First-principles data

[r²SCAN+rVV10] one H2 molecule on free-standing monolayer h-BN with a ten-atom hole (two fused rings) whose 8 rim atoms each carry one H, the relaxed defect's two sides differ, and one is called the upper, in its physisorption well on the upper side: height of its centre of mass above the sheet's mid-plane = 1.75 Å, lateral distance of the center of mass from the defect center = 0.20 angstrom, acute angle between the molecule's axis and the sheet's normal = 55 degrees, Bader charge q of the molecule = 0.00 e, shortest distance from the molecule's H to the sheet's H = 2.53 Å, H-H bond length in the molecule = 0.744 Å
[rev-vdW-DF2] AlN(101̄0) surface with each top-layer Al capped by one NH₂ and each top-layer N by one H, band of the twist of NH2 bonded to Al and Hf (mixed with the wag of NH2 bonded to Al and Hf; one mode per cell) at the reacting site after the step N-H* + Hf(NMe2)4 → N-Hf(NMe2)3* + HNMe2, in-plane cell area of 0.9 nm² (remark: not checked against measurements; the product may have lower forms): surface-normal component of the infrared intensity per cell = 18 km/mol
[HSE06] alpha-Al₂O₃, Coᵢ, overall spin moment 0 μB when the defect charge is -1, 1 μB when it is -2: offset ΔQ of the potential energy curve minima for charge states -1 and -2 = 7.61 amu^½ Å, largest atom displacement on changing charge state, -1/-2 = 0.84 angstrom
[ωB97M-V//ωB97X-D3(BJ)] gaseous FeI2(CO)2⁻, anion of: dicarbonyldiiodoiron: lowest-energy spin multiplicity = 4